{"formula": "3-atom tin nucleus on the clean TiC(100) surface", "case": "lowest-energy flat-lying configuration", "xc": "r2SCAN+rVV10", "shortest Sn-Sn distance within the cluster [Å]": 2.98, "shortest distance to a surface C atom [Å]": 2.22, "net Bader charge on the cluster [e]": 0.66, "net Hirshfeld spin moment on the cluster [μB]": 0.0, "adhesion energy against the free cluster frozen in this shape (positive if bound) [eV]": 6.35}